Calculated properties

We ran r2SCAN-L on Pt3Pd [Cmmm, no. 65] and found that its volume is 15.5 Å³/atom.